Calculated properties

vdW-DF-C09 gives Zn<sub>5</sub>Ge<sub>3</sub>O<sub>8</sub> (space group Cm, No. 8) a density of states within about 0.4 eV of the Fermi level of 0.062 states/eV per atom.

PBE+D3(BJ) gives Al2NP (space group R3m) (+1% uniaxial strain along [11-20], other dimensions held) a computed band gap of 0.00 eV.

DFT-PBEsol predicts that TiZrPb<sub>2</sub>O<sub>6</sub> (space group Pmm2, No. 25) (remark: doubtful) has a mean electron effective mass of 1.03 electron masses.

HSE06@PBE predicts that a free-standing 2D crystal of Pb<sub>2</sub>SSe (+1% equibiaxial in-plane strain) has a computed smallest direct gap of 1.811 eV.

DFT-PBE gives AlB2-type YB<sub>2</sub> (space group P6/mmm, No. 191) (remark: without LO-TO splitting) a highest zone-center phonon frequency of 597 cm⁻¹.

DFT-PBE gives InMg<sub>5</sub> (space group P-62m, No. 189) (+1.5% uniaxial strain parallel to [0001]) a lattice constant a of 5.530 Å, a lattice constant c of 5.230 Å, a density of 2.833 g/cm³, a mean distance to the nearest neighbour of 3.192 Å, a shortest distance from In to its first shell of neighbours of 3.193 Å and a longest distance from In to its first shell of neighbours of 3.201 Å.

WC predicts that FeRuS<sub>4</sub> (space group P2/m, No. 10) (remark: without LO-TO splitting) has a highest zone-center phonon frequency of 489 cm⁻¹.

DFT-PBE predicts that Zn<sub>3</sub>CdMg<sub>2</sub>O<sub>6</sub> (space group Cm, No. 8) ((001) plane strained biaxially by -0.5%) has a computed smallest direct gap of 0.947 eV.

SevenNet-l3i5 (machine-learned potential) gives cubic GaLaO<sub>3</sub> a formation energy of -2.62 eV per atom.

PBE+U predicts that TiNiY<sub>2</sub>O<sub>6</sub> (space group P2<sub>1</sub>/c, No. 14) has a net magnetic moment of 0.20 μB per atom.

SevenNet-0 (machine-learned potential) gives Al<sub>2</sub>NiRh (space group P4/mmm, No. 123) a shear modulus (Hill average) of 34.47 GPa, a Young's modulus (Hill average) of 97.14 GPa, an elastic constant C11 of 195.0 GPa, an elastic constant C12 of 171.8 GPa, an elastic constant C13 of 162.1 GPa and an elastic constant C33 of 219.5 GPa.

revPBE gives AlScAg<sub>2</sub>O<sub>4</sub> (space group P-3m1, No. 164) a volume of 13.1 Å³ per atom.

MACE-MPA-0+D3(BJ) (machine-learned potential) gives Zr2GeSiO8 (space group I-4) a volume of 10.4 Å³ per atom.

MACE-MPA-0 (machine-learned potential) predicts that Cd<sub>6</sub>S<sub>2</sub>Se<sub>3</sub>Te (space group P31m, No. 157) has a lowest optical phonon at the zone centre (negative if imaginary) of 36.25 cm⁻¹.

MACE-MPA-0 (machine-learned potential) predicts that W3MoSi8 (space group P2/m) has a lowest optical phonon at the zone centre (negative if imaginary) of 128.9 cm⁻¹.

DFT-PBEsol gives HfZr3O8 (space group Amm2) (+3% biaxial strain in the (001) plane) an energy relative to the unstrained cell of 33.14 meV/atom and a mean in-plane stress, positive in tension of 15.73 GPa.